| Formula | Symmetry | System | Method | Remark | Surface energy γ [J m⁻²] |
|---|---|---|---|---|---|
| BaMgAg2In | I-4m2 | (100) surface, 4.5 Å film | PBEsol | - | 0.7 |
| double perovskite NiMnSc2O6 | - | (010) surface, 8.0 Å slab | HSE06 | not the ground state | 1.6 |
| In5Rh6La | Cmmm, No. 65 | (010) surface, 20.4 Å slab | HSE06 | doubtful: it includes the strain energy of another functional's geometry | 1.4 |
| Ni2CoSe4 | C2/m, No. 12 | (010) surface, 7.2 Å slab | r²SCAN | - | 0.5 |
| In3AgAu6 | P21/m, No. 11 | (001) surface, 10.1 Å slab | r2SCAN+SOC | doubtful: it includes the strain energy of another functional's geometry | 0.7 |
| MgBaO2 | Pnma, No. 62 | (001) surface, 6.0 Å slab | rigid-ion Morse (force field) | - | 1.1 |
| InAlSe2 | P-1 | (100) surface, 4.9 Å film | PET-MAD-S 1.6 (machine-learned potential) | doubtful | 0.1 |
| Zr3ScY2N6 | C2/m, No. 12 | (010) surface, 4.9 Å slab | HISS+SOC | doubtful: it includes the strain energy of another functional's geometry | 2.8 |